First-principles data

crystal & space group & system & functional & remark & result \\
\hline
LaCu3Ni2 & P6/mmm & - & vdW-DF-C09 & - & electronic DOS in a window of about ±0.4 eV centered on the Fermi energy 0.445 states/eV per atom \\
MnRhCoSi & F$\bar{4}$3m & - & PBEsol+DMFT & - & largest persistent d-electron local moment in the paramagnet 3.584 Bohr magnetons; instantaneous d-shell moment (maximum over sites) 3.733 Bohr magnetons \\
L12 YbTl$_3$(111) slab & - & 5.4 Å thick film & GGA-PBEsol & doubtful & electron work function 3.76 eV \\
RuIr$_2$Co & I4/mmm & - & MACE-MPA-0 (machine-learned potential) & - & average volume per atom 13.5 Å3/atom \\
Ga$_3$Al$_4$N$_7$ & Cm & Fe atom occupying a Ga lattice site (FeGa) (site 3 of 3), 1-in-6 replacement & GGA-PBEsol & - & substitution energy 2.19 eV \\
BaSrCrO$_4$(110) slab & P2$_1$/m & 8.0 Å thick film & r²SCAN+rVV10 & - & ionization potential 2.66 eV \\
Cd$_4$Hg$_2$SeTe$_5$ & P3m1 & neutral vacant Te site (VTe) (site 1 of 5), 36-site supercell, all Δμ = 0 relative to the elemental phases & HSE06 & - & E$_f$ 1.50 eV \\
NbPtS$_2$Se$_2$ & Pm & sheet, 1 ML & HSE06+D3(BJ) & doubtful & electron work function 5.10 eV \\